Computed values

Ga3Al2As5 (space group R3m, #160)
functional: PET-OMat-S (machine-learned potential)
lowest optical phonon at the zone centre (negative if imaginary): 43.28 cm⁻¹

ZrWMo2N4 (space group P2/m, #10), +2% biaxial strain in the (010) plane, other dimensions held
functional: DFT-PBE
density of states within about 0.2 eV of the Fermi level: 0.491 states/eV per atom
energy relative to the unstrained cell: 20.82 meV/atom
mean in-plane stress, positive in tension: 14.63 GPa

C15 Laves phase TaV2, +2% uniaxial strain along [001], other dimensions held
functional: DFT-r2SCAN
remark: without LO-TO splitting
top optical phonon: 344 cm⁻¹

W3Nb (space group Cmmm)
functional: DFT-r2SCAN
volume: 16.4 Å³ per atom

Hf3SSe5 (space group R3, #146), +0.5% biaxial strain in the (0001) plane
functional: HSE06@PBE
calculated smallest direct gap: 2.135 eV

ZrV3N4 (space group Pm-3m)
functional: DFT-r2SCAN
energy of formation: -1.22 eV per atom

Al3NPAs (space group P3m1, #156)
functional: DFT-r2SCAN
volume: 17.6 Å³ per atom

Zn5S3Se2 (space group R3m, #160), +3% shear strain between [11-20] and [1-100]
functional: Stillinger-Weber (force field)
energy relative to the unstrained cell: 1.806 meV/atom
shear stress: 0.917 GPa

BN (boron nitride) (space group F-43m, #216), at 6 GPa
functional: DFT-PBE
mean electron mass: 0.39 electron masses

Mg2Zn2STe3 (space group Pm), +0.8% biaxial strain in the (001) plane
functional: PET-OMAD-S (machine-learned potential)
energy relative to the unstrained cell: 0.896 meV/atom
mean in-plane stress, positive in tension: 0.622 GPa

Pd3Ir2NiSi3 (space group Pm)
functional: DFT-PBEsol
density: 11.65 g/cm³
mean distance to the nearest neighbour: 2.364 Å
lattice constant a: 6.153 Å
lattice constant b: 3.640 Å
lattice constant c: 6.183 Å
β of the conventional cell: 119.4 °

BiSbSeTe2, 2D sheet, +1% biaxial strain in its plane
functional: PET-OMat-S (machine-learned potential)
lowest optical phonon at the zone centre (negative if imaginary): 39.02 cm⁻¹

SnSiO4 (space group I4_1md, #109)
functional: HSE06+D3(BJ)-ATM
calculated smallest direct gap: 4.313 eV

In6TeSSe4 (space group Cm, #8)
functional: PBE+D3(BJ)
lattice constant a: 11.88 Å
lattice constant b: 4.154 Å
lattice constant c: 13.66 Å
density: 6.128 g/cm³
mean distance to the nearest neighbour: 2.683 Å
β of the conventional cell: 110.6 °

CoNiSi (space group Amm2, #38), on the lattice of PtNiSi
functional: DFT (LDA)
calculated band gap: 0.00 eV

YCoP (space group P6_3/mmc, #194)
functional: DFT-PBE
calculated gap between filled and empty bands at the mesh's k-points, which can be wider than the band gap (0 if under 0.1 eV): 0.00 eV

Mg6As3Bi (space group R-3m, #166), +1.5% biaxial strain in the (0001) plane
functional: PET-OMat-S (machine-learned potential)
energy relative to the unstrained cell: 1.934 meV/atom
mean in-plane stress, positive in tension: 0.904 GPa

PbPS3 (space group P2_1/c, #14)
functional: DFT-PBEsol
energy of formation: -0.46 eV per atom

GeSb2S4, 2D sheet, -1.2% uniaxial strain in its plane, at right angles to a shortest lattice vector
functional: rev-vdW-DF2
remark: doubtful
electron affinity: 5.08 eV

CaMgCo2Al8 (space group Cmmm), +2% biaxial strain in the (001) plane, other dimensions held
functional: DFT-r2SCAN
remark: doubtful: it includes the strain energy of another functional's geometry
energy relative to the unstrained cell: 15.53 meV/atom

Ti2Se3S, 2D sheet, +3% biaxial strain in its plane
functional: PET-MAD-S 1.6+D3(BJ) (machine-learned potential)
energy relative to the unstrained cell: 17.72 meV/atom
mean in-plane stress, positive in tension: 2.594 N/m

GeHf2O6 (space group C222), -2% biaxial strain in the (100) plane
functional: DFT-PBE
mean electron mass: 0.65 electron masses

In3GaN3As (space group P3m1, #156), +2% biaxial strain in the (11-20) plane
functional: DFT-PBEsol
lowest optical phonon at the zone centre (negative if imaginary): 29.35 cm⁻¹

MoGeO4 (space group Cmmm, #65)
functional: DFT-PBE
density of states within about 0.4 eV of the Fermi level: 0.319 states/eV per atom
largest spin moment on one atom: 0.983 μB

Mg2Zn2S3Se (space group P3m1, #156)
functional: DFT-PBEsol
mean electron mass: 0.18 electron masses

Au2CuSn (space group P-6m2, #187)
functional: DFT-PBE
calculated band gap: 0.00 eV

Mg2Hg2Se3Te (space group Cm, #8)
functional: PET-MAD-S 1.6 (machine-learned potential)
volume: 29.6 Å³ per atom

TaNbO5 (space group I4mm)
functional: AM05
remark: doubtful: it includes the strain energy of another functional's geometry
energy of formation: -2.62 eV per atom

CdZnS2 (space group F-43m, #216)
functional: DFT-r2SCAN
volume: 22.4 Å³ per atom

Ba2BiTaO6 (space group I4/m, #87), -1.2% uniaxial strain along [001]
functional: DFT (LDA)
remark: without LO-TO splitting
top optical phonon: 796 cm⁻¹

LiBiCl4, sheet, -0.75% biaxial strain in its plane
functional: PET-OMAD-S+D3(BJ) (machine-learned potential)
energy relative to the unstrained cell: 0.407 meV/atom
mean in-plane stress, positive in tension: -0.213 N/m

BiInO2Se (space group I4mm, #107)
functional: DFT-r2SCAN
remark: doubtful: it includes the strain energy of another functional's geometry
energy of formation: -1.10 eV per atom